Computed values

G₀W₀@r²SCAN (with r²SCAN's spin-orbit coupling added) run on PbIn₂S₄ (Pnma, orthorhombic) finished: calculated least direct gap by G0W0 with spin-orbit coupling = 2.45 eV, calculated excess of the least direct gap over the band gap by G0W0 with spin-orbit coupling = 0.29 eV
G₀W₀@r²SCAN (with r²SCAN's spin-orbit coupling added) run on RbGeH3 (P21/m) finished: calculated least direct gap by G0W0 with spin-orbit coupling = 4.56 eV, calculated excess of the least direct gap over the band gap by G0W0 with spin-orbit coupling = 0.10 eV
G₀W₀@r²SCAN (with r²SCAN's spin-orbit coupling added) run on RbIBr₂ (Pnma, orthorhombic) finished: calculated least direct gap by G0W0 with spin-orbit coupling = 3.92 eV, calculated excess of the least direct gap over the band gap by G0W0 with spin-orbit coupling = 0.00 eV
G₀W₀@r²SCAN (with r²SCAN's spin-orbit coupling added) run on CsAuS (Cmcm, orthorhombic) finished: calculated least direct gap by G0W0 with spin-orbit coupling = 3.50 eV, calculated excess of the least direct gap over the band gap by G0W0 with spin-orbit coupling = 0.24 eV
G₀W₀@r²SCAN (with r²SCAN's spin-orbit coupling added) run on Rb2BiH (Pnma) finished: calculated least direct gap by G0W0 with spin-orbit coupling = 1.72 eV, calculated excess of the least direct gap over the band gap by G0W0 with spin-orbit coupling = 0.00 eV
G₀W₀@r²SCAN (with r²SCAN's spin-orbit coupling added) run on Na₂SnSb₂ (I4̄2d, tetragonal) finished: calculated least direct gap by G0W0 with spin-orbit coupling = 1.15 eV, calculated excess of the least direct gap over the band gap by G0W0 with spin-orbit coupling = 0.00 eV
G₀W₀@r²SCAN (with r²SCAN's spin-orbit coupling added) run on orthorhombic SiSe₂ finished: calculated least direct gap by G0W0 with spin-orbit coupling = 3.73 eV, calculated excess of the least direct gap over the band gap by G0W0 with spin-orbit coupling = 0.23 eV
G₀W₀@r²SCAN (with r²SCAN's spin-orbit coupling added) run on AcSb₂O₄I (Amm2, orthorhombic) finished: calculated least direct gap by G0W0 with spin-orbit coupling = 3.42 eV, calculated excess of the least direct gap over the band gap by G0W0 with spin-orbit coupling = 0.70 eV
G₀W₀@r²SCAN (with r²SCAN's spin-orbit coupling added) run on Ba2PCl (R-3m) finished: calculated least direct gap by G0W0 with spin-orbit coupling = 2.27 eV, calculated excess of the least direct gap over the band gap by G0W0 with spin-orbit coupling = 0.00 eV
G₀W₀@r²SCAN (with r²SCAN's spin-orbit coupling added) run on BaNH (Pnma) finished: calculated least direct gap by G0W0 with spin-orbit coupling = 2.93 eV, calculated excess of the least direct gap over the band gap by G0W0 with spin-orbit coupling = 0.00 eV
G₀W₀@r²SCAN (with r²SCAN's spin-orbit coupling added) run on LiInS₂ (Pmc2₁, orthorhombic) finished: calculated least direct gap by G0W0 with spin-orbit coupling = 3.62 eV, calculated excess of the least direct gap over the band gap by G0W0 with spin-orbit coupling = 0.00 eV
G₀W₀@r²SCAN (with r²SCAN's spin-orbit coupling added) run on KI₅O₁₃ (C2, monoclinic) finished: calculated least direct gap by G0W0 with spin-orbit coupling = 4.71 eV, calculated excess of the least direct gap over the band gap by G0W0 with spin-orbit coupling = 0.15 eV
G₀W₀@r²SCAN (with r²SCAN's spin-orbit coupling added) run on ordered Cs₁.₅Na₁.₅As (R3̄m, rhombohedral) finished: calculated least direct gap by G0W0 with spin-orbit coupling = 1.23 eV, calculated excess of the least direct gap over the band gap by G0W0 with spin-orbit coupling = 0.14 eV
G₀W₀@r²SCAN (with r²SCAN's spin-orbit coupling added) run on LiBiS2 (R-3m) finished: calculated least direct gap by G0W0 with spin-orbit coupling = 1.47 eV, calculated excess of the least direct gap over the band gap by G0W0 with spin-orbit coupling = 0.00 eV
G₀W₀@r²SCAN (without spin-orbit coupling, for such light atoms) run on NaLi2PH2 (P21/m) finished: calculated least direct gap by G0W0 with spin-orbit coupling = 3.86 eV, calculated excess of the least direct gap over the band gap by G0W0 with spin-orbit coupling = 0.25 eV
G₀W₀@r²SCAN (with r²SCAN's spin-orbit coupling added) run on YMg₂SbO₆ (R3, rhombohedral) finished: calculated least direct gap by G0W0 with spin-orbit coupling = 6.38 eV, calculated excess of the least direct gap over the band gap by G0W0 with spin-orbit coupling = 0.21 eV
G₀W₀@r²SCAN (with r²SCAN's spin-orbit coupling added) run on tetragonal TlReO₄ finished: calculated least direct gap by G0W0 with spin-orbit coupling = 5.40 eV, calculated excess of the least direct gap over the band gap by G0W0 with spin-orbit coupling = 0.05 eV
G₀W₀@r²SCAN (with r²SCAN's spin-orbit coupling added) run on RbLiHfSe3 (Cmcm) finished: calculated least direct gap by G0W0 with spin-orbit coupling = 2.40 eV, calculated excess of the least direct gap over the band gap by G0W0 with spin-orbit coupling = 0.11 eV
G₀W₀@r²SCAN (with r²SCAN's spin-orbit coupling added) run on GaSi3P (Pmn21) finished: calculated least direct gap by G0W0 with spin-orbit coupling = 1.64 eV, calculated excess of the least direct gap over the band gap by G0W0 with spin-orbit coupling = 0.08 eV
G₀W₀@r²SCAN (with r²SCAN's spin-orbit coupling added) run on Ba₂RuH₆ (Fm3̄m, cubic) finished: calculated least direct gap by G0W0 with spin-orbit coupling = 3.54 eV, calculated excess of the least direct gap over the band gap by G0W0 with spin-orbit coupling = 0.23 eV
G₀W₀@r²SCAN (with r²SCAN's spin-orbit coupling added) run on Tl₃NbS₄ (I4̄3m, cubic) finished: calculated least direct gap by G0W0 with spin-orbit coupling = 3.20 eV, calculated excess of the least direct gap over the band gap by G0W0 with spin-orbit coupling = 0.17 eV
G₀W₀@r²SCAN (with r²SCAN's spin-orbit coupling added) run on Pb₄SeBr₆ (Cm, monoclinic) finished: calculated least direct gap by G0W0 with spin-orbit coupling = 2.76 eV, calculated excess of the least direct gap over the band gap by G0W0 with spin-orbit coupling = 0.07 eV
G₀W₀@r²SCAN (with r²SCAN's spin-orbit coupling added) run on CsNaTe (Pnma) finished: calculated least direct gap by G0W0 with spin-orbit coupling = 3.73 eV, calculated excess of the least direct gap over the band gap by G0W0 with spin-orbit coupling = 0.00 eV
G₀W₀@r²SCAN (with r²SCAN's spin-orbit coupling added) run on NaInI4 (I-4) finished: calculated least direct gap by G0W0 with spin-orbit coupling = 4.38 eV, calculated excess of the least direct gap over the band gap by G0W0 with spin-orbit coupling = 0.00 eV
G₀W₀@r²SCAN (with r²SCAN's spin-orbit coupling added) run on NaBaIrH₆ (F4̄3m, cubic) finished: calculated least direct gap by G0W0 with spin-orbit coupling = 4.97 eV, calculated excess of the least direct gap over the band gap by G0W0 with spin-orbit coupling = 0.09 eV
G₀W₀@r²SCAN (with r²SCAN's spin-orbit coupling added) run on Ba₂NH (R3̄m, rhombohedral) finished: calculated least direct gap by G0W0 with spin-orbit coupling = 2.33 eV, calculated excess of the least direct gap over the band gap by G0W0 with spin-orbit coupling = 0.29 eV
G₀W₀@r²SCAN (with r²SCAN's spin-orbit coupling added) run on NaIO₃ (Pnma, orthorhombic) finished: calculated least direct gap by G0W0 with spin-orbit coupling = 6.40 eV, calculated excess of the least direct gap over the band gap by G0W0 with spin-orbit coupling = 0.22 eV
G₀W₀@r²SCAN (with r²SCAN's spin-orbit coupling added) run on KIO₃ (P1, triclinic) finished: calculated least direct gap by G0W0 with spin-orbit coupling = 5.34 eV, calculated excess of the least direct gap over the band gap by G0W0 with spin-orbit coupling = 0.00 eV
G₀W₀@r²SCAN (with r²SCAN's spin-orbit coupling added) run on Ra₂P₂Se₆ (P2₁/c, monoclinic) finished: calculated least direct gap by G0W0 with spin-orbit coupling = 3.69 eV, calculated excess of the least direct gap over the band gap by G0W0 with spin-orbit coupling = 0.15 eV
G₀W₀@r²SCAN (with r²SCAN's spin-orbit coupling added) run on TlCl (Pm3̄m, cubic) finished: calculated least direct gap by G0W0 with spin-orbit coupling = 3.45 eV, calculated excess of the least direct gap over the band gap by G0W0 with spin-orbit coupling = 0.29 eV
G₀W₀@r²SCAN (with r²SCAN's spin-orbit coupling added) run on Tl2I3Br (P4/nmm) finished: calculated least direct gap by G0W0 with spin-orbit coupling = 2.45 eV, calculated excess of the least direct gap over the band gap by G0W0 with spin-orbit coupling = 0.00 eV
G₀W₀@r²SCAN (without spin-orbit coupling, for such light atoms) run on LiHS (Ama2, orthorhombic) finished: calculated least direct gap by G0W0 with spin-orbit coupling = 6.27 eV, calculated excess of the least direct gap over the band gap by G0W0 with spin-orbit coupling = 0.00 eV